DFT results

Formula & System & Functional & Result \\
\hline
Ni(100) with adsorbed NH₃ and no other surface species or termination layer & intact molecule, surface coverage 1.04 nm^-2 & r²SCAN+rVV10 & shortest bond from adsorbate N to surface Ni 1.99 Å; largest N-H bond length change upon adsorption 0.003 Å \\
SiH₂OCH(CH₂N(CH₃)₂)(CH₃) adsorbed on the Ni termination of δ-Ni₂Si(100) (unit cell with b < a < c) & - & rev-vdW-DF2 & shortest N–Ni bond length between adsorbate and surface 2.06 Å; shortest Si–Ni bond length between adsorbate and surface 2.26 Å; shortest H–Ni bond length between adsorbate and surface 1.58 Å; longest C-C bond length in the adsorbate 1.53 Å; length of the longest C-N bond within the adsorbed species 1.50 Å; C-O bond length of the adsorbed species 1.42 Å \\